First-principles data

rhombohedral perovskite AlBiO3, selenium substituting for bismuth, sublattice concentration 1/8 by PET-OMat-S (machine-learned potential) → substitutional energy 3.25 eV
Al2Ti [I41/amd], mercury substituting for aluminum (next to 6 Al and 6 Ti), sublattice concentration 1/16 by HSE06 → substitutional energy 0.88 eV
Al3CuNi2 [P4/mmm], gold substituting for copper, sublattice concentration 1/4 by BLYP (remark: doubtful: it includes the strain energy of another functional's geometry) → substitutional energy -0.01 eV
enargite (Cu3AsS4), tellurium substituting for copper (site 2 of 2), sublattice concentration 1/12 by rev-vdW-DF2 (remark: doubtful: it includes the strain energy of another functional's geometry) → substitutional energy 1.98 eV
SnAg2BaSe3Te [P1], mercury substituting for silver (site 1 of 2), sublattice concentration 1/8 by r²SCAN → substitutional energy 0.67 eV
ordered Zr0.5Ti0.5Se2 [P2/m], scandium substituting for zirconium, sublattice concentration 1/4 by r2SCAN+D3(BJ) → substitutional energy 0.02 eV
CoTiSi [P-62m], platinum substituting for silicon (next to 3 Co and 6 Ti), sublattice concentration 1/9 by r²SCAN → substitutional energy 1.43 eV
Ni3ZrGe2 [P63/mmc], hafnium substituting for zirconium, sublattice concentration 1/6 by MACE-MPA-0 (machine-learned potential) → substitutional energy 0.05 eV
Ta2PdS6 [C2/m], Br substituting for S (site 2 of 3), 1 in 18 by rVV10 → substitutional energy 0.27 eV
GaAuHf4N2 [P-6m2], aluminum substituting for gallium, sublattice concentration 1/4 by HSE06 → substitutional energy 0.21 eV
AlScLu2O6 [C2/m], titanium substituting for scandium, sublattice concentration 1/4 by GGA-PBEsol → substitutional energy 1.85 eV
δ′-niobium mononitride, selenium substituting for nitrogen, sublattice concentration 1/18 by r2SCAN+D3(BJ) → substitutional energy 5.74 eV
ordered In1.5Ga0.5S2Te [Cm], nitrogen substituting for sulfur (site 4 of 4), sublattice concentration 1/12 by HSE06 → substitutional energy 3.49 eV
Pd3S [Cmcm], Bi substituting for Pd (9-fold site), 1 in 24 by GGA-PBEsol → substitutional energy 0.76 eV
SnSiGe2 [R3m], Bi substituting for Sn (site 2 of 2), 1 in 8 by LAK (remark: doubtful: it includes the strain energy of another functional's geometry) → substitutional energy 1.08 eV
Bi2AgS3F [P21/m], phosphorus substituting for sulfur (6-fold site), sublattice concentration 1/12 by MACE-MPA-0+D3(BJ) (machine-learned potential) → substitutional energy 1.36 eV
AlSc2YN4 [Cmmm], silicon substituting for nitrogen (next to 1 Al, 4 Sc and 1 Y), sublattice concentration 1/16 by PET-OMAD-S (machine-learned potential) → substitutional energy 6.70 eV
BiYO3 [C2/c], germanium substituting for bismuth, sublattice concentration 1/8 by r²SCAN → substitutional energy 0.46 eV
Al3BP3As [Pmm2], silicon substituting for phosphorus (next to 2 Al and 2 B), sublattice concentration 1/12 by r²SCAN → substitutional energy 1.81 eV
Mo2TlO2Cl7 [P-1], antimony substituting for molybdenum (5-fold site), sublattice concentration 1/8 by GGA-PBEsol → substitutional energy 3.39 eV
Ta2Ba3O8 [R-3m], zirconium substituting for tantalum, sublattice concentration 1/4 by r2SCAN+D3(BJ) → substitutional energy 2.74 eV
Al2Ru [I4/mmm], silver substituting for ruthenium, sublattice concentration 1/16 by r2SCAN+D3(BJ) → substitutional energy 2.86 eV
Ti2Ge [P4/nmm], Hf substituting for Ti (5-fold site), 1 in 16 by AM05 (remark: doubtful: it includes the strain energy of another functional's geometry) → substitutional energy -0.17 eV
A15 triniobium germanide [Pm-3n], scandium substituting for germanium, sublattice concentration 1/8 by HSE06 → substitutional energy 1.72 eV
ZrNiGeAs [P4/nmm], cobalt substituting for nickel, sublattice concentration 1/8 by PET-OMat-S (machine-learned potential) → substitutional energy 0.29 eV
ZnCd5Se5Te [P1], arsenic substituting for selenium (site 2 of 5), sublattice concentration 1/10 by optB88-vdW (remark: doubtful: it includes the strain energy of another functional's geometry) → substitutional energy 1.95 eV
hafnium trisulphide (HfS3) [P21/m], zinc substituting for hafnium, sublattice concentration 1/12 by MACE-MPA-0+D3(BJ) (machine-learned potential) → substitutional energy 5.13 eV
Al5GaAs4Sb2 [P2], beryllium substituting for aluminum (site 1 of 3), sublattice concentration 1/10 by GGA-PBEsol → substitutional energy 1.02 eV
Pd3Tl2Se2 [R-3m], S substituting for Se, 1 in 8 by r²SCAN → substitutional energy -0.10 eV
ZnNi3Ca2Si4 [C222], palladium substituting for nickel (4-fold site), sublattice concentration 1/9 by HSE06 → substitutional energy -0.91 eV
Al4Pd3Ir [R3], indium substituting for aluminum (next to 6 Al, 2 Ir and 5 Pd), sublattice concentration 1/16 by r²SCAN → substitutional energy 1.32 eV
Ga6P2AsSb3 [P3m1], selenium substituting for antimony (site 2 of 3), sublattice concentration 1/9 by r²SCAN (remark: doubtful) → substitutional energy -0.33 eV